DFT results

## periodic stack of TiO2 and SnO2 (100) layers sharing one rutile lattice, 3 cation planes alternating with 1, P2 cell under zero external stress
r2SCAN+rVV10 results
remark: not checked against measurements
O contribution to the valence band maximum: 0.99
normalised weight w_Ti at the conduction band edge: 0.89
normalised weight w_O at the conduction band edge: 0.07

## gaseous TiCl(OEt), name: chloro(ethoxo)titanium
r2SCAN-D4//ωB97X-D3(BJ) results
remark: not checked against measurements
vertical ionization potential: 7.27 eV
adiabatic ionization energy (AIE): 6.95 eV
VEA: 0.65 eV
adiabatic electron affinity E_ea: 0.70 eV
vertical detachment energy of the anion: 0.74 eV

## HCOOH at bare θ-TaN(0001) with Ta termination, coverage 1.12 per nm², reacted: split into CH2O (on Ta) and O (on Ta), 1 C-O bond opened
rev-vdW-DF2 results
remark: the same calculation in r2SCAN+rVV10 missed its lab check; the surface is metastable, as it has a lower form; other products may be lower
adsorption energy of the reacted state relative to the gas-phase molecule (negative if exothermic): -4.89 eV

## cubic AlRu [Pm-3m, no. 221], randomly distributed Al vacancies, 12% of Al sites, equivalent to 6.1 per 100 total lattice sites
r2SCAN on PBEsol geometries results
remark: run without spin, though such a defect may be magnetic
approximate Ru share of the projected DOS at the Fermi level: 100 %
approximate Al share of the projected DOS at the Fermi level: 0.0 %

## clean wurtzite ZnO(10-10) surface, ligand transfer O* + NbF5 → O-NbF4* + F*, which hands F to a top Zn atom (originally bonded to 3 O), 1.34 nm² surface cell
HSE06-D3(BJ)//r2SCAN+rVV10 results
remark: not checked against measurements; a higher saddle may lie on the way
activation energy from the adsorbed state: 0.55 eV
TS energy relative to separated reactants: -2.30 eV
barrier height for the reverse reaction: 0.23 eV

## amorphous SiO2 surface bearing 4.1 OH groups per nm², trichloro(cyclopentadienyl)hafnium adsorbed on a full inhibitor layer of bis(dimethylamino)dimethylsilane (bound by SiMe2(NMe2)2 + H* → SiC4H12N* + C2H7N; 2.1 per nm²), 1.45 nm² supercell
ωB97M-V//r2SCAN+rVV10 results
remark: not checked against measurements; one patch of a glass that a learned potential made; the slab has a lower form
molecular adsorption energy (negative if bound): -0.87 eV

## Y-doped wurtzite Al0.67Sc0.33N with Y on 8.33% of cation sites, (0001) film, ε_xx = ε_yy = +2%, single SQS cell (Al28Sc16Y4N48)
DFT-LDA results
remark: the same calculation in HSE06 missed its lab check
calculated energy band gap (counting any defect levels): 2.40 eV

## coherent epitaxial V film on Ru(0001), 2 ML coverage
r2SCAN+rVV10 results
E_vac − E_F: 4.51 eV
d_min(first layer–Ru_sub): 2.54 Å
net Bader charge per atom of the first layer: 0.47 e
abs(μ_spin) per atom (Hirshfeld, top layer): 1.16 μ_B
top-layer ε_d relative to E_F: 0.66 eV

## CoSi2(111) (bare, Si-Co-Si termination), surface Co atom (bonded to 7 Si, and to Si of the adsorbate; 0.5 Å below the adsorbate-free surface's top heavy atom) beside reacted SiH2(NHtBu)2 (split into C8H21N2Si (on Co and Si) and H (on Co and Si)), surface concentration Γ = 0.91 nm⁻²
r2SCAN ΔSCF on r2SCAN+rVV10 geometries results
remark: its lab check passed, but had no case like this; other products may be lower
ΔE_B(Co 2p3/2) relative to the substrate line: 0.19 eV
initial-state component of the Co 2p3/2 binding energy shift with respect to the substrate line: 0.23 eV
screening component of the substrate-referenced cobalt 2p3/2 binding-energy shift: -0.04 eV

## gaseous AlH(NiPr2), name: (diisopropylamido)hydridoaluminium
ωB97M-V//ωB97X-D3(BJ) results
Al 3p character of the vertically ionized orbital: 44 %
Al 3s character of the vertically ionized orbital: 29 %
H 1s character of the vertically ionized orbital: 12 %
N 2p character of the vertically ionized orbital: 4 %
vacated-MO fraction outside the free atoms' occupied AO shells (vertical ionization): 6 %
r.m.s. radius of the orbital that loses an electron on vertical ionisation: 1.8 Å

## amorphous 3:1:1 indium-gallium-zinc oxide, Ga atom (bonded to 4 O; to 5 O without the defect; 2.30 Å from the defect) at an O vacancy (charge +2; the missing O was bonded to 1 In and 2 Ga; nearest metals Ga at 2.0 Å, In at 2.1 Å, Ga at 2.3 Å, Zn at 2.7 Å and In at 3.4 Å)
LAK on r2SCAN geometries results
remark: such values missed their lab check; a learned potential made the glass
nuclear quadrupole coupling constant C_Q of ⁷¹Ga: -13.7 MHz

## amorphous InGaZnO4, O atom (bonded to 2 In and 1 Ga; 2.81 Å from the defect) at interstitial H (charge +1; as a hydroxyl; nearest metals Zn at 2.3 Å, Zn at 2.3 Å, Zn at 2.5 Å, In at 2.6 Å and Ga at 2.9 Å)
r2SCAN meta-GGA results
remark: not checked against measurements; a learned potential made the glass; without the cell's charged background, about 0.2 eV higher per unit of positive charge; with the core hole its sign may differ
ΔE_B(O 1s, initial state) with respect to the pristine-film O average: -0.42 eV
ΔE_B(O 1s, initial state) with respect to the same site in the defect-free cell: 0.05 eV

## the gas-phase dissociation Ga(CH2tBu)Cl2 → Ga(CH2tBu)Cl + Cl
B2GP-PLYP-D3(BJ)//ωB97X-D3(BJ) results
remark: not checked against measurements
dissociation energy at 0 K: 4.34 eV

## amorphous In-Ga-O (In:Ga = 1:2) containing one interstitial H2 molecule, average over void-adjacent sites, E_F = E_C, referenced to gas-phase H2
r2SCAN meta-GGA results
remark: a learned potential made the glass; not checked against measurements
energy to form the defect with net charge 0 and H2 intact: 0.24 eV

## 4H-SiC [P63mc, no. 186], O_{i}-As_{Si} associate, 4H polytype, charge 0, spin 1/2, on the quasi-cubic site of Si, about C1 symmetry, nucleus: O with 1 C at 1.38 Å and 2 Si at 1.63 to 2.06 Å, part of the defect, 1.63 Å from the atom with the most spin
HSE06 hybrid DFT results
remark: this charge is never the stable one; probably depends on the cell's size
isotropic hyperfine parameter a for ¹⁷O: -41.1 MHz
anisotropic ¹⁷O hyperfine coupling constant b (A∥ = a + 2b): -0.42 MHz
C_Q(¹⁷O): -9.13 MHz
quadrupole asymmetry parameter: 0.34
N↑ − N↓ in the atom's Voronoi cell: 0.010 electrons
site-projected net spin of s character (PAW sphere): 0.004 electrons

## CH2(ads) on HfN(100) with Hf/N termination
optB88-vdW//rev-vdW-DF2 results
remark: the same calculation in rev-vdW-DF2 missed its lab check; the program warned about an electronic state
ΔE_form (ref. CH4(g) and H2(g)): 0.94 eV